Crystal, Space group, System, Method, Remark, Result
InSb2S4I, C2/m, -, DFT (r2SCAN), -, crystallographic density D_x 4.78 g cm⁻³; energy above the convex hull of competing phases 39 meV per atom; crystal binding energy relative to isolated atoms 3.01 eV/atom
cubic In₄GeSe₄, "Pa3̄, #205", Zn interstitial (Znᵢ), a hydrogen-like model (on r2SCAN's band mass), a hydrogen-like estimate, donor energy level below the bottom of the conduction band 0.01 eV; energy separation between the deepest defect level and the nearest band edge 0.04 eV
monoclinic Sr₃Ga₂O₆, "P2₁/c, #14", -, hybrid DFT (HSE06), -, calculated energy band gap 4.90 eV
Cd2OTe, I-42d, -, HSEsol, -, calculated direct band gap 0.61 eV; crystallographic density D_x 6.66 g cm⁻³; energy above the convex hull of competing phases 117 meV per atom